Simulation summary

According to AM05, cubic Cs$_3$SeO$_4$H [#215] (remark: without LO-TO splitting) has a highest zone-center phonon of 812 cm⁻¹.
According to PBEsol, TlHBr [Immm] (remark: without LO-TO splitting) has a highest zone-center phonon of 4173 cm⁻¹.
At the PBEsol level, In2Te [R-3m] (at 2 GPa) (remark: without LO-TO splitting) shows a highest zone-center phonon of 137 cm⁻¹.
At the PBEsol level, monoclinic Rb$_2$PbCd$_2$Se$_4$ [#12] (+3% [010] uniaxial strain, lateral dimensions fixed) (remark: without LO-TO splitting) shows a highest zone-center phonon of 195 cm⁻¹.
At the PBEsol level, rhombohedral CdIn$_2$HfO$_6$ [#146] (lattice fixed to that of CdIn$_2$GeO$_6$) (remark: without LO-TO splitting) shows a highest zone-center phonon of 690 cm⁻¹.
At the PBEsol level, Nb4Co [I4/m] (remark: without LO-TO splitting) shows a highest zone-center phonon of 260 cm⁻¹.
At the LDA level, rock-salt ScSe [#225] ((001) plane strained biaxially by +2%, remaining dimensions unchanged) (remark: without LO-TO splitting) shows a highest zone-center phonon of 259 cm⁻¹.
At the r²SCAN level, V2Mn3 [I4/mmm] (remark: doubtful: a missing or small moment may come from starting with too little spin, or none; without LO-TO splitting) shows a highest zone-center phonon of 345 cm⁻¹.
According to HSE06, tetragonal YCu$_2$GeSi [#107] (remark: without LO-TO splitting) has a highest zone-center phonon of 381 cm⁻¹.
According to PBEsol, orthorhombic NiAg$_5$ [#65] (+1.5% equibiaxial strain in (001)) (remark: without LO-TO splitting) has a highest zone-center phonon of 195 cm⁻¹.
According to PET-OMAD-S+D3(BJ) (machine-learned potential), triclinic AsPO$_2$F$_6$ [#2] (pressure: 8 GPa) (remark: without LO-TO splitting) has a highest zone-center phonon of 1180 cm⁻¹.
At the r²SCAN level, FeSi-type RuGe (ε_[111] = +2%, uniaxial) (remark: without LO-TO splitting) shows a highest zone-center phonon of 299 cm⁻¹.
At the MACE-MPA-0 (machine-learned potential) level, rhombohedral SnGe$_3$Si$_6$ [#160] (remark: without LO-TO splitting) shows a highest zone-center phonon of 403 cm⁻¹.
At the PET-OMat-S (machine-learned potential) level, hexagonal Ta$_5$MoN$_6$ [#189] (remark: without LO-TO splitting) shows a highest zone-center phonon of 606 cm⁻¹.
At the MACE-MPA-0 (machine-learned potential) level, tetragonal CuSc$_2$ZrO [#123] (remark: without LO-TO splitting) shows a highest zone-center phonon of 433 cm⁻¹.
According to HSE06, hexagonal MoN [#194] (-1.2% equibiaxial strain in (10$\bar{1}$0)) (remark: without LO-TO splitting) has a highest zone-center phonon of 658 cm⁻¹.
At the HSE06 level, orthorhombic SrPtO$_3$ [#74] (+2% equibiaxial strain in (100)) (remark: without LO-TO splitting) shows a highest zone-center phonon of 687 cm⁻¹.
According to PBEsol, Cu2GeS2Te [Imm2] (+2% uniaxial strain along [010]) (remark: without LO-TO splitting) has a highest zone-center phonon of 349 cm⁻¹.
According to PBEsol, rhombohedral In$_3$GaAs$_3$Bi [#160] (remark: without LO-TO splitting) has a highest zone-center phonon of 239 cm⁻¹.
According to PBEsol, tetragonal Al$_8$In [#139] (remark: without LO-TO splitting) has a highest zone-center phonon of 285 cm⁻¹.
At the PBEsol level, orthorhombic Hg$_2$Mg$_2$S$_3$Se [#25] (remark: without LO-TO splitting) shows a highest zone-center phonon of 351 cm⁻¹.
At the r²SCAN level, orthorhombic Cu$_2$CdSiS$_2$Te$_2$ [#42] (remark: without LO-TO splitting) shows a highest zone-center phonon of 437 cm⁻¹.
At the MACE-MPA-0 (machine-learned potential) level, ScLaPt2Al2 [P-3m1] (at 12 GPa) (remark: without LO-TO splitting) shows a highest zone-center phonon of 351 cm⁻¹.
According to r²SCAN, stannite Cu$_2$ZnGeTe$_4$ (ε_[100] = -0.75%, uniaxial) (remark: without LO-TO splitting) has a highest zone-center phonon of 224 cm⁻¹.
According to r²SCAN, FrCsAgInCl6 [F-43m] (remark: without LO-TO splitting) has a highest zone-center phonon of 279 cm⁻¹.
At the PET-OMat-S (machine-learned potential) level, tetragonal VPt [#123] (ε_[001] = -2%, uniaxial) (remark: without LO-TO splitting) shows a highest zone-center phonon of 221 cm⁻¹.
According to PET-OMat-S (machine-learned potential), MoRh [P4/mmm] (remark: without LO-TO splitting) has a highest zone-center phonon of 182 cm⁻¹.
According to PBEsol, cubic IrCu$_2$Al [#216] (remark: without LO-TO splitting) has a highest zone-center phonon of 314 cm⁻¹.
According to r²SCAN, CsLiI2 [P4/nmm] (+1.5% uniaxial strain along [001]) (remark: without LO-TO splitting) has a highest zone-center phonon of 312 cm⁻¹.
According to PBEsol, RbNaSc2S4 [P-6m2] (remark: without LO-TO splitting) has a highest zone-center phonon of 370 cm⁻¹.
At the HSE06 level, rhombohedral Pb$_4$SSe$_2$Te [#160] (pressure: 4 GPa) (remark: without LO-TO splitting) shows a highest zone-center phonon of 217 cm⁻¹.
At the r²SCAN level, hexagonal FrLuS$_2$ [#194] (remark: without LO-TO splitting) shows a highest zone-center phonon of 286 cm⁻¹.